r2SCAN run on VTi3Si2Ge2 (Pm), on the lattice of HfTi3Si2Ge2 finished: near-Fermi-level density of states (DOS, window half-width ≈ 0.2 eV) = 0.539 states/eV per atom
WC run on Ti4IrCu3 (P4/mmm) finished: near-Fermi-level density of states (DOS, window half-width ≈ 0.2 eV) = 1.176 states/eV per atom
PBEsol run on Pt6CuSi (P4/mmm), at 1.5 GPa finished: near-Fermi-level density of states (DOS, window half-width ≈ 0.2 eV) = 0.889 states/eV per atom
PBEsol run on TaVWN3 (Amm2), -2.4% uniaxial strain along [001] finished: near-Fermi-level density of states (DOS, window half-width ≈ 0.2 eV) = 0.390 states/eV per atom, ΔE vs. the undeformed cell = 10.71 meV atom⁻¹, uniaxial tensile stress (negative in compression) = -14.80 GPa
PBEsol run on YRuB (P-62m) (remark: doubtful) finished: near-Fermi-level density of states (DOS, window half-width ≈ 0.2 eV) = 0.729 states/eV per atom
optB88-vdW run on Pd5AuSn2 (Amm2) finished: near-Fermi-level density of states (DOS, window half-width ≈ 0.2 eV) = 0.419 states/eV per atom
r2SCAN run on Ni3Hg2Ga (P4/mmm), on the lattice of Ni3Zn2Ga finished: near-Fermi-level density of states (DOS, window half-width ≈ 0.2 eV) = 0.426 states/eV per atom
PBEsol run on Cu4PtNi2Al (R-3m) finished: near-Fermi-level density of states (DOS, window half-width ≈ 0.2 eV) = 0.509 states/eV per atom
PBE run on rhombohedral Sb (R-3m), -0.5% biaxial strain in the (0001) plane (remark: doubtful) finished: near-Fermi-level density of states (DOS, window half-width ≈ 0.2 eV) = 0.074 states/eV per atom
TPSS run on IrInP (F-43m) finished: near-Fermi-level density of states (DOS, window half-width ≈ 0.2 eV) = 0.528 states/eV per atom, average vF = 5.645 10⁵ m/s
LDA run on PbSnCdSe3 (I4mm), at 8 GPa finished: near-Fermi-level density of states (DOS, window half-width ≈ 0.2 eV) = 0.099 states/eV per atom
PBEsol run on TiNiSi4 (R-3m), -4.5% uniaxial strain along [1-100], other dimensions held finished: near-Fermi-level density of states (DOS, window half-width ≈ 0.2 eV) = 0.326 states/eV per atom, uniaxial tensile stress (negative in compression) = -11.13 GPa
PBEsol run on L12 Ni3Fe (Pm-3m) finished: near-Fermi-level density of states (DOS, window half-width ≈ 0.2 eV) = 0.748 states/eV per atom, spin polarization near the Fermi level = -59.90 %, maximum local spin moment = 2.832 Bohr magnetons, energy relative to the P2/m phase = -49.36 meV atom⁻¹ [measured: ordered moment 2.97 μB (Cu3Au type, for Fe, ordered, neutron diffraction)]
WC run on TaNbP2 (R-3m), on the lattice of TaNbAs2 finished: near-Fermi-level density of states (DOS, window half-width ≈ 0.2 eV) = 0.883 states/eV per atom
PBE run on SrZn2Sb2 (P-3m1) finished: near-Fermi-level density of states (DOS, window half-width ≈ 0.2 eV) = 0.043 states/eV per atom
PBEsol+SOC run on TiGePTe2, 2D sheet, +1% biaxial strain in its plane finished: near-Fermi-level density of states (DOS, window half-width ≈ 0.2 eV) = 0.452 states/eV per atom
rev-vdW-DF2 run on SnPtSe4 (P2/m), +1% biaxial strain in the (100) plane, other dimensions held finished: near-Fermi-level density of states (DOS, window half-width ≈ 0.2 eV) = 0.100 states/eV per atom, ΔE vs. the undeformed cell = 2.280 meV atom⁻¹, ⟨σ∥⟩ (tension positive) = 1.598 GPa
PBEsol run on L12 yttrium trialuminide finished: near-Fermi-level density of states (DOS, window half-width ≈ 0.2 eV) = 0.307 states/eV per atom, average vF = 7.902 10⁵ m/s, G_VRH = 65.53 GPa, Young's modulus (Voigt–Reuss–Hill average) = 154.8 GPa, C11 = 164.7 GPa, C12 = 39.11 GPa
PBE run on Mn2FeZnC (P4/mmm), +1.6% uniaxial strain along [001] finished: near-Fermi-level density of states (DOS, window half-width ≈ 0.2 eV) = 0.757 states/eV per atom, spin polarization near the Fermi level = -68.23 %, maximum local spin moment = 2.351 Bohr magnetons, ΔE vs. the undeformed cell = 2.496 meV atom⁻¹, uniaxial tensile stress (negative in compression) = 4.291 GPa
WC run on Zr5C2O3 (R-3m) finished: near-Fermi-level density of states (DOS, window half-width ≈ 0.2 eV) = 0.408 states/eV per atom
PBE run on ZrSnSe4, sheet, on the lattice of TiSnSe4 finished: near-Fermi-level density of states (DOS, window half-width ≈ 0.2 eV) = 0.181 states/eV per atom
PBE run on La2Sb (I4/mmm) finished: near-Fermi-level density of states (DOS, window half-width ≈ 0.2 eV) = 1.369 states/eV per atom
PBEsol run on Ag3In4Bi (Pm) finished: near-Fermi-level density of states (DOS, window half-width ≈ 0.2 eV) = 0.363 states/eV per atom
PBEsol run on TaMoCo6 (P4/mmm) finished: near-Fermi-level density of states (DOS, window half-width ≈ 0.2 eV) = 1.032 states/eV per atom, maximum local spin moment = 0.012 Bohr magnetons